Calculations on SrLaAuS3 in Cmcm with r2SCAN yield an effective mass of electrons of 0.33 m₀.
Calculations on VTaScO₆ in P4₂nm with r²SCAN+U yield an effective mass of electrons of 4.20 m₀.
With r²SCAN+rVV10, we obtain for (C6H8N4)Cl2 in C2/m an effective mass of electrons of 2.30 m₀.
Calculations on KSnO(AsO4) in Pna21 with r2SCAN yield an effective mass of electrons of 0.41 m₀.
With r²SCAN+U+rVV10, we obtain for TlFeBr4 in I41/amd an effective mass of electrons of 6.10 m₀.
With r²SCAN+rVV10, we obtain for Zn₂O₂F₄ in Cm an effective mass of electrons of 5.90 m₀.
With r²SCAN+U, we obtain for Co₃NiCs₂F₁₂ in C2/m an effective mass of electrons of 8.90 m₀.
Calculations on BeYTlF₆ in P2₁/m with r2SCAN yield an effective mass of electrons of 0.98 m₀.
With HSE06, we obtain for 2H-TaSe₂ in P6₃/mmc an effective mass of electrons of 0.96 m₀.
With r²SCAN+rVV10, we obtain for ZnPt(NH₃)₄(C₂O₄)₂·4H₂O in Immm an effective mass of electrons of 23.00 m₀.
With r²SCAN+U, we obtain for Mn2WO5 in C2/c an effective mass of electrons of 1.70 m₀.
With r2SCAN, we obtain for InBiEu₂O₇ in Imma an effective mass of electrons of 8.10 m₀.